Computed values

r2SCAN, averaged at 300 K predicts that ordered Sr0.5Ca0.5PbS2 [P4/nmm] has a direction-averaged hole mass of 0.28 m₀.

r2SCAN+rVV10 gives Cs2TeS2 [Cmc21] a d_h of 14.9 pC/N, a lowest principal piezoelectric d coefficient (E ∥ polar axis) of -3.9 pC/N, a maximum shear piezoelectric coefficient of 22.7 pC/N and a k²_max (thickness-shear mode) of 6.2 %.

r2SCAN predicts that KNi2Te2 [I4/mmm] (remark: the magnetic order is undecided) has a net magnetic moment μ of 0.00 μB/atom.

r2SCAN+rVV10 predicts that YRh2Zn3 [P6/mmm] has a mass per unit volume of 8.33 g/cm3, an energy above the convex hull of competing phases of 4 meV per atom, a cohesion energy of 4.09 eV/atom and a density of states at the Fermi energy of 0.49 per eV per atom.

r2SCAN with spin-orbit coupling gives TlBi3O4I2 [Amm2] a valley splitting Δ_v of the valence band edge at the r²SCAN level of 14 meV.

r2SCAN gives Mg3MoN4 [I-42m] a theoretical E_gap of 2.93 eV.

isotropic Eliashberg theory in PBEsol gives Ba2CdBi [Fm-3m] a T_c (isotropic Migdal–Eliashberg) of 3.0 K.

r2SCAN+rVV10 predicts that antimony selenoiodide [C2/m] has a minimum optical phonon frequency at q = 0 of 42 1/cm and a highest Γ-point phonon frequency including LO–TO splitting of 218 1/cm.